Computed values

1. HfZrO4 [Pc], Sr on Hf's site next to W on Hf's site, polar orthorhombic phase, Hf and Zr in alternate (001) planes, charge +1, spin 1/2, about C1 symmetry: PBEsol on HSE06 geometries (remark: this charge is never the stable one) combined contribution of all hafnium atoms to the net spin magnetisation -0.01 electrons, combined contribution of all oxygen atoms to the net spin magnetisation 0.99 electrons, combined contribution of all strontium atoms to the net spin magnetisation 0.02 electrons, combined contribution of all tungsten atoms to the net spin magnetisation 0.00 electrons, combined contribution of all zirconium atoms to the net spin magnetisation 0.00 electrons
2. polar orthorhombic hafnia [Pca21], Mg-for-Hf substitution neighboring a Mg-for-Hf substitution, charge -1, spin 1/2, about C1 symmetry: r2SCAN on HSE06 geometries (remark: this charge is never the stable one; the electron may be partly the host's own) combined contribution of all hafnium atoms to the net spin magnetisation -0.01 electrons, combined contribution of all magnesium atoms to the net spin magnetisation 0.01 electrons, combined contribution of all oxygen atoms to the net spin magnetisation 1.00 electrons
3. alpha-quartz silica [P3221], Zr-for-Si substitution neighboring a Hf-for-Si substitution, charge +1, spin 1/2, about C1 symmetry: r2SCAN on HSE06 geometries combined contribution of all hafnium atoms to the net spin magnetisation -0.01 electrons, combined contribution of all oxygen atoms to the net spin magnetisation 1.03 electrons, combined contribution of all silicon atoms to the net spin magnetisation 0.00 electrons, combined contribution of all zirconium atoms to the net spin magnetisation -0.02 electrons